Calculated properties

| compound | space group | system | method | result | experiment |
|---|---|---|---|---|---|
| Kurrol's salt potassium metaphosphate | - | - | r2SCAN meta-GGA | density 2.42 g/cm³; energy above competing phases -76 meV/atom; cohesive energy 5.00 eV/atom | KPO3 (phase not stated): density = 2.45 g/cm³ (293 K) |
| Sr2Sb | I4/mmm, tetragonal | - | r2SCAN meta-GGA | density 4.35 g/cm³; cohesive energy 3.10 eV/atom; states at Fermi level 0.282 per eV per atom | - |
| AlTiO3 | R32, rhombohedral | spin-restricted | r2SCAN meta-GGA | density 4.32 g/cm³; cohesive energy 6.51 eV/atom | - |
| LiTaOF4 | Cc | - | r2SCAN meta-GGA | density 5.01 g/cm³; energy above competing phases 21 meV/atom; cohesive energy 5.65 eV/atom | - |
| Ta3Ga | Pm-3n, cubic | - | r2SCAN meta-GGA | density 14.80 g/cm³; energy above competing phases 106 meV/atom; cohesive energy 6.80 eV/atom; states at Fermi level 1.41 per eV per atom | - |
| tantalum orthoborate | I4_1/a, tetragonal | - | r2SCAN meta-GGA | density 8.71 g/cm³; energy above competing phases 208 meV/atom; cohesive energy 6.97 eV/atom | TaBO4 (behierite, I41/amd): density = 7.86 g/cm³ |
| Li5AlSe | P4/mmm, tetragonal | - | r2SCAN meta-GGA | density 1.89 g/cm³; energy above competing phases 78 meV/atom; cohesive energy 2.61 eV/atom; states at Fermi level 0.11 per eV per atom | - |
| PdZnAs | F-43m | - | r2SCAN meta-GGA | density 7.84 g/cm³; energy above competing phases 140 meV/atom; cohesive energy 3.11 eV/atom; states at Fermi level 0.35 per eV per atom | - |
| Li2HgAl | P4/mmm, tetragonal | - | DFT (PBEsol) | density 6.28 g/cm³; states at Fermi level 0.29 per eV per atom | - |
| Bi8Te3 | R-3m, rhombohedral | - | rev-vdW-DF2 | density 8.79 g/cm³; energy above competing phases 15 meV/atom; states at Fermi level 0.05 per eV per atom | - |
| Li2MgSi | P6_3mc, hexagonal | - | r2SCAN meta-GGA | density 1.60 g/cm³; energy above competing phases -26 meV/atom; cohesive energy 2.66 eV/atom; states at Fermi level 0.07 per eV per atom | - |
| Li2CaMg2Cd5 | P4/mmm, tetragonal | - | r2SCAN meta-GGA | density 5.24 g/cm³; energy above competing phases 42 meV/atom; cohesive energy 1.61 eV/atom; states at Fermi level 0.31 per eV per atom | - |
| Ba2HoSbO6 | Fm-3m | - | r2SCAN meta-GGA | density 7.34 g/cm³; energy above competing phases -115 meV/atom | - |
| Lu2Ni2Pb | Cmmm, orthorhombic | - | r2SCAN+rVV10 | density 11.61 g/cm³; energy above competing phases 8 meV/atom; cohesive energy 4.94 eV/atom; states at Fermi level 0.53 per eV per atom | - |
| Cs2SnH2F4 | I4/mmm | - | r2SCAN+rVV10 | density 4.23 g/cm³; energy above competing phases 51 meV/atom; cohesive energy 3.60 eV/atom | - |
| ZrNiSi | Pnma, orthorhombic | - | r2SCAN meta-GGA | density 6.63 g/cm³; energy above competing phases -36 meV/atom; cohesive energy 5.94 eV/atom; states at Fermi level 0.16 per eV per atom | - |